BaTiP2 [R-3m], on the lattice of BaHfP2
functional: r²SCAN
bulk modulus: 55 GPa

monoclinic CaSrBa2Te4 [P2/m]
functional: r²SCAN
bulk modulus: 34 GPa